{"formula": "FeN3O3Br", "sg": "P6_3mc, #186", "case": "at 1 GPa", "xc": "r2SCAN+D3(BJ)", "remark": "doubtful", "hole effective mass m_h* harmonically averaged over directions [mₑ]": 3.007}